Compound  Space group  System  Theory  Remark  Result
Sc7GeS5  Cmcm  (100) surface, ending in Sc7GeS5 over Sc7GeS5  r²SCAN  -  azimuthally averaged tensile surface stress 0.3 N/m
murdochite-type Ni6MnO8  Fm-3m  (100) surface, ending in O over Ni4O2, from the bulk band edges  r²SCAN+U  -  E_vac − E_CBM 3.5 eV
ZnS (zinc(II) sulfide)  P3m1  In_Zn defect, 1b site (1/3, 2/3, 0.38)  DD-RSH-CAM  further charges may be stable  ε(+/-) − E_v 3.63 eV; E_c − ε(+/-) 0.47 eV
Mg3ZnO4 (magnesium zinc oxide)  R-3m  (01-15) face, terminated by a half layer of Zn over O  r²SCAN  -  surface relaxation Δz of the outer Zn atoms (relative to the slab center, outward positive) -0.17 Å
BaCu2O3 (barium copper oxide)  Cmmm  (001) face, terminated by a half layer of Ba over Cu2O3  r²SCAN  -  height of occupied surface states above the valence-band maximum (VBM) 0.12 eV; azimuthally averaged tensile surface stress 0.2 N/m
α-quartz germanium oxide  -  (P_Ge + V_O) complex  r²SCAN  P_Ge–v_O(0) is lower with its parts further apart  ε(+/0) − E_v 3.67 eV; ε(0/-) − E_v 4.01 eV
TbCo4B4 (terbium cobalt boride)  P42/nmc  (100) face, terminated by B over a half layer of Co and TbCo2B2  r²SCAN  -  azimuthally averaged tensile surface stress 1.0 N/m
Cu3Au-type TiIr3  -  (110) face, terminated by a half layer of Ir over TiIr  r²SCAN  -  E_vac − E_F 4.6 eV